Calculations on MnFeTe2 (Pccm) with r2SCAN+rVV10 yield a crystallographic density Dx of 5.60 g/cm^3 and a crystal binding energy relative to isolated atoms of 3.64 eV per atom. With r2SCAN, we obtain for γ′-Co3Al a crystallographic density Dx of 7.34 g/cm^3, an energy relative to competing phases of 107 meV per atom, a crystal binding energy relative to isolated atoms of 4.60 eV per atom and a DOS at EF of 0.56 per eV per atom. With r2SCAN, we obtain for Mn2Co3NiSi2 (#129) a crystallographic density Dx of 7.54 g/cm^3, an energy relative to competing phases of 5 meV per atom, a crystal binding energy relative to isolated atoms of 4.82 eV per atom and a DOS at EF of 0.28 per eV per atom. Calculations on NiSnTe2 (#166) with LDA yield a crystallographic density Dx of 7.95 g/cm^3 and a DOS at EF of 0.65 per eV per atom. With r2SCAN, we obtain for Rb2CuMgF6 (#47) a crystallographic density Dx of 4.53 g/cm^3, an energy relative to competing phases of 16 meV per atom and a crystal binding energy relative to isolated atoms of 4.18 eV per atom. Calculations on Na3Ba2V2Se8 (#3) with r2SCAN yield a crystallographic density Dx of 3.97 g/cm^3, a crystal binding energy relative to isolated atoms of 3.81 eV per atom and a DOS at EF of 0.06 per eV per atom. Calculations on RbTlS2 (#119) with r2SCAN+rVV10 yield a crystallographic density Dx of 5.24 g/cm^3, an energy relative to competing phases of 21 meV per atom and a crystal binding energy relative to isolated atoms of 3.11 eV per atom. With r2SCAN, we obtain for Ag3ReO5 (#147) a crystallographic density Dx of 6.93 g/cm^3, an energy relative to competing phases of 113 meV per atom and a crystal binding energy relative to isolated atoms of 4.25 eV per atom.